reaction RhCp(CO)2* → Rh(cyclo[CCHCHCHCH])(CO)2* + H* on Rh(211)
functional: RPBE//rev-vdW-DF2
remark: the barrier may be too low, as DFT didn't follow the whole path; it probably has a faster way to split
TS energy vs. gas-phase reactant: -1.98 eV

gaseous Mo(CO)(PH3), name: carbonyl(phosphine)molybdenum
functional: ωB97M-V//ωB97X-D3(BJ)
remark: a ground state's spin is unsure; spin-contaminated; the neutral has a lower form
energy of the relaxed, rearranged anion relative to the anion at the neutral geometry: -1.45 eV

aqueous-phase Si-N cleavage by HF + H3PO4 in Si(OH)3-NH2 (SiN cluster model), associative route in 1 M pre-associated etchant with 3 extra explicit solvent waters
functional: ωB97M-V/SMD//B3LYP-D4
remark: this method missed its lab check; ωB97M-V's Si-N barriers are far below those from measured etch rates
largest free energy barrier at 25 °C measured from the reactants or any preceding minimum: 24.6 kJ/mol
base-10 logarithm of the per-bond Eyring rate in s⁻¹ at 25 °C and a pre-associated etchant concentration of 1 mol L⁻¹: 8.5

gaseous In(dmamp), dmamp: 1-dimethylamino-2-methyl-2-propoxo
functional: ωB97M-V//PBE0-D3(BJ)
multiplicity of the most stable spin state: 1

an isolated pair of neutral Al and Xe atoms, lowest electronic state found, classical scattering by the repulsive part of the potential, by centre-of-mass energy
functional: scalar-relativistic Hartree-Fock
remark: not checked against measurements
momentum transfer cross-section σmt at a collision energy of 100 eV: 4.56 Å²
momentum transfer cross-section σmt at a collision energy of 300 eV: 2.52 Å²
momentum transfer cross-section σmt at a collision energy of 1000 eV: 1.25 Å²
momentum transfer cross-section σmt at a collision energy of 3000 eV: 0.584 Å²

Ru at the Σ9 (221)[1-10] symmetric tilt grain boundary in fcc Cu, one solute atom per 0.77 nm²
functional: RPBE
remark: only its sign in r2SCAN was checked against measurements
change in Griffith work of interfacial separation per solute atom (Rice-Wang, negative if embrittling), solute at the energetically preferred site on either fracture surface: 0.06 eV

polar orthorhombic (Pca21) HfO2 with Sc on 6.25% of the cation sites and compensating vacancies on 1.56% of the O sites, Hf30Sc2O63 SQS (one configuration), (001) film, in-plane strain 0% biaxial, single domain, long axis labelled 1, polarization axis labelled 3 with its sense taken from the fluorite parent
functional: DFT (r2SCAN)
remark: not checked against measurements
piezoelectric modulus d33,f of a laterally clamped film along the surface normal: -2.80 pm/V

the gas-phase dissociative ionization e⁻ + Hf(MeCp)2(OMe) → Hf(MeCp)(OMe) + MeCp⁺ + 2 e⁻
functional: PBE0-D3(BJ)//ωB97X-D3(BJ)
remark: not checked against measurements; a ground state's spin is unsure
reaction threshold energy from thermochemistry at 0 K: 12.25 eV

trivalent silicon defect (neighbors: 2 Ge + 1 O) near the interface of Si-lattice-matched strained Si0.75Ge0.25(001) with a HfO2-on-SiO2 dielectric, 0.4 Å into the Si0.75Ge0.25 from interface 4, the lower (001) face of Si0.75Ge0.25 against SiO2, total charge 0, reaction: Si• + H2 → Si-H + H
functional: HSE06 + transition-state theory with a kT/h prefactor
remark: one path at one site in one model; the released atom ends up bonded, not free; this method missed its lab check
log10 of the ZPE-corrected forward rate constant in s⁻¹ at 125 °C: 2.2
log10 of the ZPE-corrected forward rate constant in s⁻¹ at 400 °C: 6.8

amorphous InGaZnO4 with 6.9 OH per nm², C atom (in C6H18N3Ti; bonded to 3 H and N; one of 6 alike) of the adsorbed product of the step O-H* + Ti(NMe2)4 → O-Ti(NMe2)3* + HNMe2, coverage 0.86 per nm²
functional: r²SCAN ΔSCF on r²SCAN+rVV10 geometries
remark: not checked against measurements; one small patch, and a learned potential made the glass; the surface is metastable, as it has a lower form; the product may have lower forms
shift in carbon 1s binding energy from that of carbon bonded to 3 H and N in gaseous tetrakis(dimethylamino)titanium: -0.66 eV
initial-state part of the C 1s shift (relative to C bonded to 3 H and N in gaseous Ti(NMe2)4): 0.22 eV
final-state (screening) part of the C 1s shift (relative to C bonded to 3 H and N in gaseous Ti(NMe2)4): -0.88 eV

gas-phase dissociative electron attachment e⁻ + CF3CF=CHF → CHF=CF⁻ + CF3, parent molecule: (Z)-1,2,3,3,3-pentafluoropropene
functional: CCSD(T)//ωB97X-D3(BJ)
remark: not checked against measurements
reaction threshold energy from thermochemistry at 0 K: 2.68 eV

the reaction C2H5* → C2H4* + H* on Si-terminated NbSi2(10-12)
functional: optB88-vdW//rev-vdW-DF2
remark: not checked against measurements
ΔE_rxn (species adsorbed separately): 0.26 eV

gas-phase reaction [FeCl3]2 → 2 FeCl3
functional: r²SCAN-D4//PBE0-D3(BJ)
remark: a ground state's spin is unsure
dissociation enthalpy (T = 298 K): 153.8 kJ/mol

Ni2Al3 in P-3m1, no. 164, (10-10)-oriented surface, outer planes as cut: Al/AlNi/AlNi/Al at depths of 0.0/1.2/2.3/3.5 Å, axes: 4.0 × 4.0 × 4.9 Å
functional: RPBE//rev-vdW-DF2
remark: not checked against measurements
work function Φ: 3.9 eV

N on O's site in amorphous In-Zn oxide (In:Zn = 1:2), at an O site originally bonded to In at 2.11 Å, In at 2.13 Å, In at 2.26 Å, In at 2.32 Å
functional: DD-PBE0
remark: a learned potential made the glass; not checked against measurements, and a related check on crystals missed; a single hole may be bound too weakly; one site in one model; includes a lasting rearrangement of the glass
transition level ε(0/+) measured down from the CBM: 0.27 eV
transition level ε(0/+) measured from the VBM: 2.46 eV

gas-phase dissociative electron attachment e⁻ + CuCl(PMe3) → Cu(PMe3)⁻ (as loosely held pieces) + Cl
functional: ωB97M-V//ωB97X-D3(BJ)
remark: not checked against measurements
reaction threshold energy from thermochemistry at 0 K: 4.62 eV

gas-phase ion-pair formation e⁻ + CuCl(NMe3) → Cu(NMe3)⁺ + Cl⁻ + e⁻
functional: ωB97M-V//ωB97X-D3(BJ)
remark: not checked against measurements
reaction threshold energy from thermochemistry at 0 K: 6.91 eV

elementary step RuCl2(CO)* + * → RuCl(CO)* + Cl* on Ru(0001)
functional: r²SCAN+rVV10//rev-vdW-DF2
remark: this method puts whole depositions too far uphill
ΔE_rxn (species adsorbed separately): -0.83 eV

F on O's site in free-standing monolayer SnO
functional: rev-vdW-DF2
remark: not checked against measurements
formation energy when neutral (from F2 gas and O2 gas): 0.29 eV

amorphous phase of In-Ga-Zn-O with 5:1:3 cation stoichiometry, In atom (bonded to 6 O; 3.81 Å from the defect) at an O vacancy (charge 0; the missing O was bonded to 3 In and 1 Zn; nearest metals In at 1.7 Å, In at 1.8 Å, In at 2.7 Å, Zn at 2.7 Å and In at 3.6 Å)
functional: DFT (r2SCAN)
remark: not checked against measurements; a learned potential made the glass; with the core hole its sign may differ
initial-state In 1s binding energy relative to the average for indium in the defect-free film: 0.17 eV
In 1s binding energy shift without final-state effects, relative to the same atom in the absence of the defect: -0.01 eV

gas-phase dissociative attachment (e + Mn(OAc)2 → OAc + Mn(OAc)⁻)
functional: B2GP-PLYP-D3(BJ)//ωB97X-D3(BJ)
remark: not checked against measurements
reaction threshold energy from thermochemistry at 0 K: 4.04 eV

gaseous Nb(NtBu)Br3, name: tribromo(tert-butylimido)niobium
functional: binary-encounter-Bethe (BEB) theory on Hartree-Fock orbitals with an ωB97M-V threshold
remark: not checked against measurements; Hartree-Fock's electronic state may differ from DFT's
electron-impact ionisation rate coefficient for Maxwellian electrons at kT = 2 eV: 6e-16 m³/s
electron-impact ionisation rate coefficient for Maxwellian electrons at kT = 3 eV: 5.3e-15 m³/s
electron-impact ionisation rate coefficient for Maxwellian electrons at kT = 5 eV: 3.6e-14 m³/s
electron-impact ionisation rate coefficient for Maxwellian electrons at kT = 10 eV: 1.9e-13 m³/s

AlN in P6_3mc, no. 186, ordered substitutional alloy with Sc occupying 1/6 of the Al sites, wurtzite, charge-neutral Al5ScN6 supercell, space group P31m, uniaxial tension along [0001], other stress components relaxed
functional: DFT (PBEsol)
true axial stress σt under 15% tensile strain: 34.7 GPa
true axial stress σt under 16.8% tensile strain: 35.5 GPa
true axial stress σt under 17.5% tensile strain: 35.6 GPa
true axial stress σt under 18.1% tensile strain: 35.3 GPa
true axial stress σt under 18.8% tensile strain: 33.7 GPa

Al3Zr in I4/mmm, no. 139, Ti on the Al site, Al site, Wyckoff position 4d, Al3Zr-type (D0_23)
functional: DFT (PBEsol)
remark: not checked against measurements
E_f − E_f,min for Ti sites, Al-rich limit bounded by zero native defect formation energy: 3.04 eV
E_f − E_f,min for Ti sites, Zr-rich limit bounded by zero native defect formation energy: 0.26 eV
formation energy above that of the most favorable Ti site, for chemical potentials at the middle of their allowed range: 1.31 eV